According to rev-vdW-DF2, ZnSn₅O₆ (space group P4mm) has an E_f of -1.39 eV/atom.